Computed values

[r2SCAN] Ga₃As₂N (No. 36) (remark: doubtful: it includes the strain energy of another functional's geometry): energy of mixing ΔE_mix (reference states: GaN and GaAs, both in space group P63mc) = 125.0 meV atom⁻¹
[PBEsol] Ga₂AsN (No. 8): energy of mixing ΔE_mix (reference states: GaN and GaAs, both in space group P63mc) = 174.6 meV atom⁻¹
[PW91] Ga6As5N (P31m): energy of mixing ΔE_mix (reference states: GaN and GaAs, both in space group P63mc) = 78.88 meV atom⁻¹